We ran HISS on the (010) surface of Cr2NiB2 [Immm] (10.8 Å film) and found that its electronic DOS in a window of about ±0.2 eV centered on the Fermi energy is 0.338 states/eV per atom.